Al2SbBi (I-42d)
functional: PBEsol
volume: 30.5 Å³/atom

Zr2Nb3Fe (R-3m, no. 166), Co substituting for Fe, sublattice concentration 1/4
functional: vdW-DF-C09
density of states within about 0.4 eV of the Fermi level: 0.967 states/eV per atom

Ti2Ta2Ge3Si5 (C2, no. 5), neutral vacant Si site (next to 1 Ge, 4 Si, 3 Ta and 2 Ti), 24-atom cell, chemical potentials of the pure elements
functional: WC
remark: doubtful: it includes the strain energy of another functional's geometry
defect formation energy: 2.29 eV

HfTiSe3Te (P3m1), I substituting for Te, 1 in 4
functional: HSE12
density of states within about 0.4 eV of the Fermi level: 0.299 states/eV per atom